Calculated properties

Formula; System; Functional; Remark; Result
gaseous SiMe3(Me-amd); name: (N,N'-dimethylacetamidinato)trimethylsilane; PBE0-D3(BJ)//ωB97X-D3(BJ); not checked against measurements; "vertical ionization energy 7.61 eV; adiabatic ionization energy 7.27 eV"
gaseous TiCl2Br2; name: dibromodichlorotitanium; r2SCAN-D4//ωB97X-D3(BJ); -; vertical ionization energy 10.47 eV
gaseous ZnF; name: zinc monofluoride; B2GP-PLYP-D3(BJ)//ωB97X-D3(BJ); not checked against measurements; "vertical ionization energy 9.52 eV; adiabatic ionization energy 9.43 eV; vertical electron affinity 1.78 eV; adiabatic electron affinity 1.90 eV; anion vertical detachment energy 2.10 eV"
gaseous Al(SiH3)Cl; name: chloro(silyl)aluminium; r2SCAN-D4//ωB97X-D3(BJ); not checked against measurements; "vertical ionization energy 7.74 eV; adiabatic ionization energy 6.94 eV; vertical electron affinity 1.21 eV; adiabatic electron affinity 1.69 eV; anion vertical detachment energy 2.02 eV"
gaseous SnO; name: tin monoxide; B2GP-PLYP-D3(BJ)//ωB97X-D3(BJ); not checked against measurements; "vertical ionization energy 10.18 eV; adiabatic ionization energy 9.78 eV; vertical electron affinity 0.45 eV; adiabatic electron affinity 0.56 eV; anion vertical detachment energy 0.54 eV"
gaseous SiH(NH2)2; name: diamidohydridosilicon; PBE0-D3(BJ)//ωB97X-D3(BJ); not checked against measurements; "vertical ionization energy 7.30 eV; adiabatic ionization energy 5.94 eV; vertical electron affinity -0.03 eV; adiabatic electron affinity 0.67 eV; anion vertical detachment energy 1.55 eV"
gaseous Hf(SiMe3)Cl3; name: trichloro(trimethylsilyl)hafnium; B2GP-PLYP-D3(BJ)//ωB97X-D3(BJ); not checked against measurements; "vertical ionization energy 8.58 eV; adiabatic ionization energy 7.91 eV; vertical electron affinity 0.62 eV; adiabatic electron affinity 1.02 eV; anion vertical detachment energy 1.74 eV"
gaseous GaH2(NHMe); name: dihydrido(methylamido)gallium; r2SCAN-D4//ωB97X-D3(BJ); this method's mean absolute error is over its lab check's limit; vertical ionization energy 8.74 eV